crystal; space group; system; method; quadrupole coupling constant CQ(²⁷Al) [MHz]; ∫(ρ↑ − ρ↓) dV over the atom's Voronoi cell [electrons]
alpha-Al2O3; R-3c; Pd on Al's site, charge -2, spin 1/2, about C1 symmetry, nucleus: Al with 6 O at 1.82 to 2.07 Å, 2.8 Å from the atom with the most spin; r2SCAN on HSE06 geometries; -3.22; -0.001
2H-aluminum nitride; -; B incorporated on the Al sublattice next to Li incorporated on the Al sublattice, charge -1, spin 1/2, about C1 symmetry, nucleus: Al with 4 N at 1.87 to 1.95 Å, 1.95 Å from the atom with the most spin; DD-PBE0 on HSE06 geometries; 5.52; -0.001